| formula | symmetry | method | nearest neighbours (Y–F) [Å] | nearest neighbours (Ag–F) [Å] | nearest neighbours (K–F) [Å] |
|---|---|---|---|---|---|
| KAgY2F8 | Pmmm | r2SCAN meta-GGA | 2.29 | 2.56 | 2.60 |